Formula; Case; Functional; Remark; Bonded C–H distance [angstrom]; Bonded C–Si distance [angstrom]; Height h above the top non-H atom of the adsorbate-free slab [angstrom]
(101)-oriented α-cristobalite SiO2 with a single-silanol surface concentration of 4.9 × 10¹⁴ cm⁻²; "C atom (in C3H8Si; bonded to 3 H and Si; one of 2 alike) of the adsorbed product of the step O-SiMe3* + H → O-SiMe2(CH2)* + H2 (earlier: SiMe3(NMe2) binds at O-H and loses NMe2 as HNMe2), adsorbed at a surface density of 0.61 × 10¹⁴ per cm²"; r2SCAN+rVV10; the product may have lower forms; 1.09; 1.86; 1.7